1. O-covered Co monolayer on Co/Ni(111): the mean of r²SCAN and BEEF-vdW O adsorption energy at 1/4 ML -2.57 eV, energy of swapping the top two layers under oxygen 0.00 eV/atom
2. H hopping along O-Si⁴⁺-O at a thick Si(001)/SiO2 interface, model D (around 16: Si-O-Si 131° and 139°): r²SCAN (VASP, relaxed, force limit: 0.025) energy change in the hop 0.610 eV
3. Ga substituting for Si in plane 3 (site 1, 4 Si neighbors) at the a-Ti0.50Si0.50/Si interface, sample 2: r²SCAN (our DFT code, on VASP's structure) segregation energy from the bulk -1.02 eV, shift of the electron barrier 0.225 eV
4. oxygen on W(110) at +1% strain: r²SCAN (VASP, free layers: 2, k points: 12, layers: 4) O adsorption energy at 1/4 ML -4.34 eV, O adsorption energy from 1/4 to 1/2 ML -4.29 eV, O adsorption energy from 1/2 to 1 ML -3.75 eV
5. oxygen on the (0001) face of osmium after a 100-langmuir dose of O2 at 300 K: kinetic Monte Carlo on r²SCAN (VASP) oxygen coverage 0.59 ML
6. Al substituting for Si in plane 2 (site 1, 4 Si neighbors) at the a-Ti0.33Si0.67/Si interface, sample 2: r²SCAN volume added by the dopant 2.25 Å³, energy left once the dopant is taken out 0.00026 eV, volume change left once the dopant is taken out, in size 0.59 Å³
7. B for Si in plane 2 (site 1, with 4 Si as neighbours) at a contact of amorphous Ni0.50Si0.50 on Si, sample 4: r²SCAN volume added by the dopant -11.1 Å³, energy left once the dopant is taken out 0.0016 eV, volume change left once the dopant is taken out, in size 0.083 Å³
8. P substituting for Si in plane 3 (site 4, 4 Si neighbors) at the a-Ti0.50Si0.50/Si interface, sample 26: r²SCAN volume added by the dopant 1.22 Å³, energy left once the dopant is taken out 0.0013 eV, volume change left once the dopant is taken out, in size 0.10 Å³
9. insertion SiF2 + H3CH2Si–PH2 → H3CH2Si–SiF2–PH2: CCSD(T) (PySCF, basis: cc-pV(T+d)Z) binding energy of the complex 13.92 kJ/mol
10. B substituting for Si in plane 5 (site 2, 4 Si neighbors) at the a-Ti0.50Si0.50/Si interface, sample 20: a tunnelling model on HSE06+SOC log10 of the contact resistivity in Ω cm² -9.42
11. Ru(10-11) GB with C_i at site 2: LDA (Quantum ESPRESSO, on a learned potential's structure, mesh ang: 32) segregation energy per defect -0.66 eV, boundary energy -0.17 J/m²
12. In substituting for Si in plane 4 (site 1, 4 Si neighbors) at the a-Ti0.50Si0.50/Si interface, sample 11: r²SCAN (VASP, relaxed, k points: 4, spin orbit: False) segregation energy from the bulk -0.73 eV, shift of the electron barrier 0.356 eV, volume added by the dopant 8.03 Å³
13. O-to-O hopping of Ge around Si⁴⁺ in model A of the Si(001)–SiO2 interface (site 19, Si–O–Si = 144° and 155°): r²SCAN (VASP, on a learned potential's structure) energy change in the hop 1.13 eV
14. Σ13(134) Ir grain boundary co-doped with C in interstitial position 3, F on the open Ir site and N on the tight Ir site: r²SCAN (our DFT code, on a learned potential's structure, grain ang: 11.5, mesh ang: 24, relaxed ang: 8.5) segregation energy per defect -1.39 eV, boundary energy 0.11 J/m²
15. C in a void of the film (site 1, with no as neighbours) at a contact of amorphous Ti0.33Si0.67 on Si, sample 4: r²SCAN volume added by the dopant -4.27 Å³, energy left once the dopant is taken out 0.00065 eV, volume change left once the dopant is taken out, in size 0.14 Å³
16. Σ = 3 (111) boundary in rhodium with two P_Rh defects per 2× cell (one at the large-volume site, one at the small-volume site): r²SCAN (our DFT code, on a learned potential's structure, cutoff ev: 600, lead ang: 28, mesh ang: 44, transmission mesh ang: 220) specific resistance 1.281 fΩ m²
17. O* on Pd_ML/Pt(111) after O2 exposure (100 L, T = 300 K): kinetic Monte Carlo on r²SCAN (VASP) oxygen coverage 0.22 ML
18. substitutional C on Ge site 1 (3 Ge and 1 Si neighbors) in the film of the amorphous Ti0.50(Si,Ge)0.50/Si0.5Ge0.5 contact (sample 17): r²SCAN volume added by the dopant -19.8 Å³, energy left once the dopant is taken out 0.0022 eV, volume change left once the dopant is taken out, in size 0.31 Å³
19. second configuration of the Σ3(111) grain boundary in copper: LDA (SIESTA, on a learned potential's structure, single-ζ, mesh ang: 56, transmission mesh ang: 200) specific resistance 0.051 fΩ m²
20. W Σ5(310) grain boundary with F at interstitial site 1: r²SCAN (CP2K, on a learned potential's structure, mesh ang: 28, transmission mesh ang: 130) specific resistance 1.456 fΩ m²
21. insertion SiHF + H3Ge–OH → H3Ge–SiHF–OH: CCSD(T) at the basis limit insertion barrier -47.19 kJ/mol, reaction energy -293.68 kJ/mol
22. single B hop via Si⁰-Si²⁺-O (Si(001)/SiO2 interface, model A, entry #34, r(Si-Si) = 2.38 Å, θ(Si-O-Si) = 142°): HSE06 (CP2K, on relaxed structures, arrangements: 3, auxiliary basis: admm-tz2p) energy change in the hop -0.490 eV
23. Σ5(210) GB of Mo (2-fold cell) with O and S co-segregated to interstitial positions 1 and 2, respectively, and the large-volume Mo site vacant: r²SCAN (our DFT code, on a learned potential's structure) specific resistance 1.157 fΩ m²
24. Sn_Si defect coordinated to 3 Hf and 3 Si at site 2 in plane 1 of Si/a-Hf0.50Si0.50 junction sample 3: HSE06+SOC segregation energy from the bulk 0.13 eV, shift of the electron barrier 0.123 eV
25. O2 on an Os(0001)-supported Pd monolayer with no preadsorbed species: HSE06 (our DFT code, layers: 4, spin orbit: False) O2 dissociation barrier 1.41 eV, O2 dissociative adsorption energy -0.17 eV, work function before O2 arrives 4.96 eV
26. the insertion of SiH2 into H3Si-GeH3: CCSD(T) (PySCF, basis: cc-pV(T+d)Z) insertion barrier 17.26 kJ/mol
27. Si hopping along O-Si⁴⁺-O at a rough Si(001)/SiO2 interface (around 8: Si-O-Si 128° and 133°) at -0.3% strain: HSE06 (VASP, on a learned potential's structure, mesh: 2) formation energy relative to the atom in crystalline Si 5.05 eV
28. O on Ti(0001) under +3% strain: the mean of r²SCAN and BEEF-vdW O adsorption energy at 1/4 ML -6.14 eV, O adsorption energy from 1/4 to 1/2 ML -5.87 eV, energy of swapping the top two layers under oxygen 0.00 eV/atom
29. F2(HO)Si-OSiF3: ωB97M-V (Psi4) reaction energy with a CF radical -0.879 eV
30. carbon hopping along O-Si⁴⁺-O at the +4.0%-strained Si(110)/SiO2 interface (model A, around site 8, Si-O-Si bond angles of 129° and 153°): HSE06 (CP2K, on relaxed structures, arrangements: 3) energy change in the hop -0.230 eV
31. P-doped a-Ti0.50(Si,Ge)0.50/Si0.5Ge0.5 contact sample 3 (dopant on Si site 1, layer 2, neighbors: 4 Si): r²SCAN (our DFT code, on VASP's structure) segregation energy from the bulk -0.94 eV, shift of the electron barrier -0.215 eV
32. Sn substituting for Si in plane 4 (site 1, 4 Si neighbors) at the a-Mo0.33Si0.67/Si interface, sample 3: HSE06+SOC segregation energy from the bulk 0.32 eV, shift of the electron barrier -0.062 eV